| compound | space group | case | functional | remark | result | lab value |
|---|---|---|---|---|---|---|
| monoclinic ordered WS0.75SeTe0.25 | Cm, #8 | -0.8% axial strain in the [010] direction | GFN1-xTB (tight binding) | - | direction-averaged hole mass m_h (harmonic mean) 1.070 m_0; total energy per atom referenced to zero strain 0.718 meV per atom; uniaxial stress (tension positive) -1.610 GPa | - |
| trigonal GeSSe | P3m1, #156 | - | r2SCAN | doubtful: the gap is so narrow that the bands may be inverted | direction-averaged hole mass m_h (harmonic mean) 0.497 m_0 | - |
| tetragonal PbSrTi2O6 | I-42m, #121 | cell parameters taken from PbSrSn2O6 | r2SCAN | doubtful | direction-averaged hole mass m_h (harmonic mean) 1.599 m_0 | - |
| rhombohedral ordered Hf0.2Zr0.8O2 | R-3m, #166 | P = 15 GPa | PBEsol | - | direction-averaged hole mass m_h (harmonic mean) 0.704 m_0 | - |
| In5GaTe2Se4 | - | sheet, -1.5% biaxial strain in its plane | revPBE | - | direction-averaged hole mass m_h (harmonic mean) 0.233 m_0 | - |
| monoclinic ordered Ge0.75Si0.25O2 | C2, #5 | +1.6% biaxial strain parallel to (010) | LDA | - | direction-averaged hole mass m_h (harmonic mean) 2.918 m_0 | - |
| orthorhombic Li4ZrS3O | Cmc21, #36 | - | PBE | - | direction-averaged hole mass m_h (harmonic mean) 1.220 m_0 | - |
| wurtzite GaN | P63mc, #186 | +3% biaxial strain in (0001), no Poisson relaxation | PBEsol | - | direction-averaged hole mass m_h (harmonic mean) 0.333 m_0; total energy per atom referenced to zero strain 27.69 meV per atom; mean in-plane stress σ_∥ (positive = tensile) 12.33 GPa | unstrained GaN (wurtzite, P63mc): hole mass = 0.8 m_e (approximate) |
| trigonal ordered GaTe0.25Se0.5S0.25 | P3m1, #156 | - | r²SCAN+D3(BJ) | - | direction-averaged hole mass m_h (harmonic mean) 0.275 m_0 | - |
| LiNbO3-type ZnSnO3 | R3c, #161 | - | PBE | doubtful | direction-averaged hole mass m_h (harmonic mean) 2.640 m_0 | - |
| orthorhombic TaNbO5 | Pmm2, #25 | - | PBEsol | - | direction-averaged hole mass m_h (harmonic mean) 1.999 m_0 | - |
| rhombohedral In4GaAl2P7 | R3m, #160 | +1.5% axial strain in the [11-20] direction | PBE | - | direction-averaged hole mass m_h (harmonic mean) 0.193 m_0; total energy per atom referenced to zero strain 1.567 meV per atom; uniaxial stress (tension positive) 1.410 GPa | - |
| trigonal Ba3CdNb2O9 | P-3m1, #164 | - | PBE | doubtful | direction-averaged hole mass m_h (harmonic mean) 1.192 m_0 | - |
| cubic CsAu | Pm-3m, #221 | uniaxial [111] strain of -2.25%, laterally clamped | r2SCAN | - | direction-averaged hole mass m_h (harmonic mean) 0.129 m_0 | - |
| cubic K2SeBr6 | Fm-3m, #225 | uniaxial [110] strain of +2%, laterally clamped | LDA | doubtful | direction-averaged hole mass m_h (harmonic mean) 0.842 m_0 | - |
| cubic KCaZrNbO6 | F-43m, #216 | - | r2SCAN | doubtful | direction-averaged hole mass m_h (harmonic mean) 1.408 m_0 | - |